Computed values

Calculations on Na8HfP4 (#227) with r2SCAN meta-GGA yield a bulk modulus B0 of 29 GPa. Calculations on C26H36N2O2 (#2) with r²SCAN+rVV10 yield a bulk modulus B0 of 13 GPa. Calculations on La2TiIr3Si4 (P-4m2) with r2SCAN meta-GGA yield a bulk modulus B0 of 153 GPa. Calculations on Sr3TaN3 (#176) with r2SCAN meta-GGA yield a bulk modulus B0 of 63 GPa.